Computed values

* interstitial H near the interface of HfO2 on In-terminated InP(001), 1.5 Å into the InP from interface 2, the lower cation-terminated (001) face of InP against HfO2, bonded to 1 P at charge +1, bonded to 1 P at charge -1: r²SCAN (remark: one site in one model; one charge is only metastable; a charge may be bound only by the small cell; the same calculation in HSE06 missed its lab check) thermodynamic charge-state transition energy (+1/0) from the valence band top of InP 1.51 eV, thermodynamic charge-state transition energy (0/-1) from the valence band top of InP 1.35 eV